Computed values

hexagonal close-packed Mg / DFT-r2SCAN / lattice constant a: 3.1799 Å / lattice constant c: 5.1563 Å [lab value: a = 3.209, c = 5.21 Å (298 K, phase in as-cast Y-containing Mg-Ni-Cu alloy, XRD Rietveld refinement)]
MoSi2 in No. 139, silicon monovacancy (VSi) / RPBE + dilute-defect thermodynamics (remark: not checked against measurements; may not be converged with the cell's size) / effective formation energy at low temperature (stoichiometric crystal): 2.17 eV
Cl substituting for one Al atom in the top layer of Al/Ru-terminated RuAl(110), Cl displaced from the lattice site after relaxation / rev-vdW-DF2 / height of Cl above the clean surface's top atoms: 1.48 Å / displacement of Cl from the lattice site: 1.77 Å / distance from Cl to the nearest Ru: 2.37 Å / Bader charge of Cl: -0.46 e / largest displacement of a host atom: 0.21 Å
Hacac adsorbed on Ni/Si-terminated NiSi(111), Hacac: acetylacetone (enol) / detailed balance with unit sticking on optB88-vdW//rev-vdW-DF2 (remark: the same calculation in rev-vdW-DF2 missed its lab check on binding energies) / log10 of the desorption rate constant in s⁻¹ (200 °C): 2.0 / log10 of the desorption rate constant in s⁻¹ (300 °C): 5.1 / log10 of the desorption rate constant in s⁻¹ (400 °C): 7.2
amorphous 1:1:2 indium-gallium-zinc oxide, Zn atom (neighbours O at 1.89, 1.94 and 2.02 Å; nearest metal In at 3.04 Å; 1.84 Å from the defect) at an O vacancy (charge +1; the missing O was bonded to 2 In and 2 Zn; nearest metals Zn at 1.8 Å, In at 2.2 Å, In at 2.5 Å, Zn at 2.6 Å and Ga at 3.3 Å) / LAK on r2SCAN geometries (remark: not checked against measurements; a learned potential made the glass; the isotropic part lacks core polarization; this form is never the stable one in HSE06) / isotropic ⁶⁷Zn hyperfine coupling: 126 MHz / principal ⁶⁷Zn hyperfine value (smallest in size): 115 MHz / principal ⁶⁷Zn hyperfine value (middle in size): 120 MHz / principal ⁶⁷Zn hyperfine value (largest in size): 142 MHz
Ge(100)-(2×1) with one H on each dimer atom and adsorbed SiH2I2, coverage 0.78 × 10¹⁴ cm⁻², molecular state / r2SCAN+rVV10 / deformation energy of the surface: 0.01 eV / deformation energy of the adsorbate: 0.00 eV / interaction energy of the deformed adsorbate and surface: -0.42 eV / nonlocal dispersion term of the adsorption energy: -0.33 eV / zero-point energy change on adsorption: 0.01 eV / highest harmonic wavenumber of the adsorbate: 2258 cm-1
solid Al(thf)Br3, molecular crystal, space group P21, an ordered model of a disordered crystal / r2SCAN-D4//rev-vdW-DF2 (remark: the same calculation in rev-vdW-DF2 missed its lab check on differences between like compounds; melting and decomposition are ignored; this method overstates metal-organics' vapor pressures, on average over tenfold) / log10 of the vapor pressure in Pa (25 °C): -0.7 / log10 of the vapor pressure in Pa (75 °C): 1.6 / log10 of the vapor pressure in Pa (125 °C): 3.3 / log10 of the vapor pressure in Pa (175 °C): 4.6 / sublimation temperature at a vapor pressure of 1 Torr: 362 K
wurtzite GaN doped with 4.17% B on the cation sites, fully relaxed, one Ga46B2N48 SQS, uniform switching through the layered hexagonal (P6_3/mmc) structure / DFT-r2SCAN (remark: the same calculation in r2SCAN+rVV10 missed its lab check; real films switch at far lower fields) / intrinsic coercive field from the path's steepest slope (forward): 38.5 MV/cm / intrinsic coercive field from the path's steepest slope (backward): 38.6 MV/cm
gas-phase dissociative ionization e⁻ + Nb(NtBu)Cl → Nb(NtBu) + Cl⁺ + 2 e⁻ / B2GP-PLYP-D3(BJ)//ωB97X-D3(BJ) (remark: not checked against measurements) / thermochemical threshold energy at 0 K: 17.70 eV
surface reaction SiFCH3* → SiCH3* + F* on the Si-terminated PtSi(011) surface (axes b < a < c) / harmonic transition-state theory on r2SCAN+rVV10//rev-vdW-DF2 (remark: the same calculation in rev-vdW-DF2 missed its lab check on barriers) / log10 of the forward rate constant in s⁻¹ (200 °C): 6.9 / log10 of the forward rate constant in s⁻¹ (300 °C): 7.8 / log10 of the forward rate constant in s⁻¹ (400 °C): 8.5 / log10 of the backward rate constant in s⁻¹ (300 °C, per site at unit coverages): 3.8
SiH(NMe2)3 adsorbed on Si(100)-(2×1), with one Cl on each dimer atom, coverage 0.85 × 10¹⁴ cm⁻², molecular state / r2SCAN+rVV10 (remark: not checked against measurements; the gap nearly closes, so it's sensitive to the cell and method) / adsorption energy (negative if bound): -0.51 eV
OH-terminated amorphous SiO2 (4.1 OH nm⁻²), tricarbonyl(2,3-dimethylbutadiene)ruthenium adsorbed on a full inhibitor layer of butylphosphonic acid (bound by BuPO3H2 + OH* → PC4H10O3* + H2O; 3.4 per nm²), less one molecule per cell,, 1.45 nm² of surface per supercell / transition-state theory on rev-vdW-DF2//r2SCAN+rVV10 (remark: not checked against measurements; one patch of a glass that a learned potential made; the slab has a lower form; with estimated vibrations) / Arrhenius activation energy of molecular desorption (250 °C): 0.61 eV / log10 of the rate constant of molecular desorption in s⁻¹ (150 °C): 11.1 / log10 of the rate constant of molecular desorption in s⁻¹ (250 °C): 12.5
CH3O/TaSi2(10-12) (Si-terminated) / r2SCAN+rVV10//rev-vdW-DF2 (remark: the same calculation in rev-vdW-DF2 missed its lab check) / formation energy (against CH4(g), H2O(g) and H2(g)): -0.22 eV
InGaZnO4 in a low-density amorphous state at 5.24 g/cm³, O atom (bonded to 1 Ga and 3 Zn; 3.37 Å from the defect) at interstitial H (charge -1; as a hydroxyl; nearest metals Zn at 2.7 Å, In at 2.8 Å, Ga at 2.8 Å, In at 3.0 Å and Zn at 3.1 Å) / DFT-r2SCAN (remark: not checked against measurements; a learned potential made the glass; metals trap two of the electrons, and in HSE06 such forms are almost never as stable as charge +1; includes a lasting rearrangement of the glass; without the cell's charged background, about 0.2 eV higher per unit of positive charge; with the core hole its sign may differ) / initial-state O 1s binding-energy shift (relative to its element's mean in the defect-free film): -0.06 eV / initial-state O 1s binding-energy shift (relative to the same atom without the defect): -0.07 eV
β-Si3N4(0001) with NH2 and NH coverages of 6.0 and 6.0 nm⁻², band of the Si-N stretch of NH2 bonded to Si (mixed with the motion of the slab's own bonds; 2 modes per cell) at the reacting site after the step N-H* + MoCl5 → N-MoCl4* + HCl, computational cell 1.5 nm² in area / r2SCAN+rVV10 (remark: the product may have lower forms) / mean length of the stretching bonds: 1.711 Å / Cartesian force constant between the bond's two atoms (along the bond): 21.9 eV/Å² / share of the named motion in the band: 55 %
a single Co adatom on Pt(111) / transition-state theory on r2SCAN+rVV10 (remark: this method missed its lab check on barriers) / rate per path of hopping in the easiest direction (25 °C): 1.9e+09 s⁻¹ / rate per path of hopping in the easiest direction (100 °C): 6.5e+09 s⁻¹ / rate per path of hopping in the easiest direction (250 °C): 2.7e+10 s⁻¹
P42/nmc-phase Hf0.5Zr0.5O2 with 6.25% Si cation substitution and uncompensated vacancies on 1.56% of the O sites, fully relaxed, single Hf15Zr15Si2O63 SQS / DFT (LDA) (remark: the same calculation in r2SCAN+rVV10 missed its lab check; the tetragonal cell is distorted, and is tetragonal only on average; the cell is held, and may deform if free) / mean static permittivity (at fixed strain): 48.6 / lowest principal static permittivity (at fixed strain): 20.5 / middle principal static permittivity (at fixed strain): 40.2 / highest principal static permittivity (at fixed strain): 85.0
isolated Ni atom on substrate-free 1T-ZrS2 single layer with a cross-layer S vacancy pair on nearest-neighbour top and bottom sites, adsorbed state, 46-atom supercell of the sheet / r2SCAN+rVV10 (remark: the spin state depends on the k-mesh) / highest filled level relative to the vacuum (on the atom's side): -5.26 eV / lowest empty level relative to the vacuum (on the atom's side): -5.13 eV
near-interface Ge dangling bond backed by three Ge, GeO2 on Ge(001), 1.5 Å into the Ge from interface 2, total charge +1, reaction: Ge-H + H in a bond of the channel → bare Ge + H2 / HSE06 + transition-state theory with a kT/h prefactor (remark: one path at one site in one model; not checked against measurements) / log10 of the zero-point-corrected reverse rate per second (at 125 °C): 4.8 / log10 of the zero-point-corrected reverse rate per second (at 400 °C): 8.3
the gas-phase ion-pair formation e⁻ + TiCl3(SMe) → TiCl3⁻ + SMe⁺ + e⁻ / r2SCAN-D4//ωB97X-D3(BJ) (remark: not checked against measurements) / thermochemical threshold energy at 0 K: 10.15 eV
amorphous 10:1:1 indium-gallium-zinc oxide, In atom (bonded to 5 O at 2.04 to 2.18 Å), quenched structure 3, no defects / DFT-r2SCAN (remark: such values missed their lab check, which had only other elements; a learned potential made the glass) / quadrupole coupling C_Q of ¹¹⁵In: 238 MHz / field-gradient asymmetry η: 0.57
OH-terminated amorphous Al2O3 (7.2 OH nm⁻²), reaction O-[C4H12NSi]* + HfCl4 → O-HfCl3* + [C4H12NSi]Cl at a full inhibitor layer of bis(dimethylamino)dimethylsilane (bound by SiMe2(NMe2)2 + H* → SiC4H12N* + C2H7N; 1.8 per nm²), less one molecule per cell,, 1.11 nm² of surface per supercell / HSE06-D3(BJ)//r2SCAN+rVV10 (remark: not checked against measurements; one patch of a glass that a learned potential made; the slab has a lower form) / reaction energy (from the separated reactants to the adsorbed products): -1.13 eV / reaction energy (from the separated reactants to the separated products): 0.08 eV
wurtzite GaN in P63mc, interstitial N next to interstitial N, in its lowest form at each charge / DFT-HSE06 (remark: not checked against measurements) / transition level above the valence band top at a hydrostatic volume change of -1.5% (+1/0): 2.331 eV / transition level above the valence band top at a hydrostatic volume change of +1.5% (+1/0): 2.337 eV / transition level above the valence band top at -2% biaxial strain in the (001) plane (+1/0): 1.781 eV / transition level above the valence band top at +2% biaxial strain in the (001) plane (+1/0): 2.703 eV / transition level above the valence band top at -1% strain under uniaxial stress along [100] in the most favourable orientation (+1/0): 2.274 eV / transition level above the valence band top at +1% strain under uniaxial stress along [100] in the most favourable orientation (+1/0): 2.404 eV
amorphous In-Ga-Zn oxide (In:Ga:Zn = 5:1:3), O atom (bonded to 1 In, 1 Ga and 2 Zn; 3.24 Å from the defect) at interstitial H (charge -1; as H on metal; nearest metals Zn at 1.7 Å, Zn at 1.8 Å, Zn at 1.9 Å, In at 3.3 Å and In at 3.3 Å) / DFT-r2SCAN (remark: not checked against measurements; a learned potential made the glass; usually not the lowest form at this charge; without the cell's charged background, about 0.2 eV higher per unit of positive charge; with the core hole its sign may differ) / initial-state O 1s binding-energy shift (relative to its element's mean in the defect-free film): 0.49 eV / initial-state O 1s binding-energy shift (relative to the same atom without the defect): 0.08 eV